| Formula | Space group | Case | Method | Result |
|---|---|---|---|---|
| Rb2Ge2O3 | R-3m | - | r²SCAN+rVV10 | total magnetic moment per atom 0.00 μB per atom |
| Cu3GaTe4 | Pmn21 | - | DFT (r2SCAN) | G 16 GPa; modulus of elasticity 45 GPa |
| Fe6Si6H | P21, #4 | double counting: fixed, bands: r2scan, kelvin: 600 | r²SCAN+DMFT at 600 K with a fixed double counting, paramagnetic, with an assumed rate for phonons | ρ(T = 600 K) calculated within DMFT 485 μΩ·cm |
| In8Al | I4/mmm, #139 | - | Meep, on r²SCAN | wire-grid PER at 193 nm -0.5 dB; TM transmittance of the wire-grid polarizer at 193 nm 37 % |
| γ-BWO | - | - | HSE06 with spin-orbit coupling | uniaxial spin fraction at the CB edge (HSE06) 99 %; CB-edge spin splitting Δc from HSE06 183 meV; bandgap calculated using HSE06 with SOC 3.31 eV; VBM spin splitting (HSE06) 7 meV; linear-in-k spin-splitting parameter of the valence band edge from HSE06 0.03 eV Å; HSE06 k-linear spin-splitting coefficient at the CBM 0.65 eV Å |
| Zn2SnON2 | I-4m2, #119 | - | DD-r²SCANH with spin-orbit coupling | difference between the lowest direct and fundamental band gaps (E_dir − Eg) in DD-r2SCANH 0.00 eV |
| LiHgPS4 | I-4 | - | r²SCAN, static, by perturbation theory | maximum static SHG coefficient for parallel polarizations 43.09 pm/V; static Kurtz–Perry effective NLO coefficient dKP 31.54 pm/V |
| Ba5AgP3 | P63/mcm, #193 | - | DFT (r2SCAN) | calculated smallest valence-to-conduction band separation at the same k-point 0.95 eV |
| CaNi4O8 | P21/m | - | r²SCAN+U | max. atomic moment 1.62 μ_B; μ_0M_s 0.00 T; energy change from FM to the most stable non-FM ordering -10.6 meV per magnetic atom |
| Mg3Zr4N7 | C2/m, #12 | - | r²SCAN+rVV10 | cell volume per atom 11.4 Å³ per atom |
| Be16BC7 | P4/mmm, #123 | - | DFT (r2SCAN) | total magnetic moment per atom 0.00 μB per atom |
| Fe2O(PO4) | C2/c, #15 | - | r²SCAN+U | calculated bandgap energy 0.45 eV |
| Al4Ge2SiBS4 | P3m1, #156 | - | DFT (r2SCAN) | enthalpy of formation -0.63 eV per atom |
| ZnMn2WN4 | Pmn21, #31 | - | hybrid DFT (HSE06) | enthalpy of formation -0.46 eV per atom |
| Sr3Rh | C2/m, #12 | - | r²SCAN+rVV10 | crystallographic density Dx 3.66 g cm⁻³; cohesion energy 3.04 eV per atom |
| ScZr4B6C2 | R-3m | - | DFT (r2SCAN) | ρph(300 K) along the best-conducting direction (r2SCAN) 13.11 μΩ·cm; ratio of the largest to the smallest principal resistivity calculated with r2SCAN 1.03; phonon-limited resistivity at 77 K from the Ziman formula (r2SCAN) 0.54 μΩ·cm; relative temperature coefficient of the electron-phonon resistivity, d(ln ρ)/dT, at 300 K 0.528 % per K; r2SCAN Drude scattering time τ at 300 K 30.2 fs; r2SCAN plasma frequency 3.48 eV |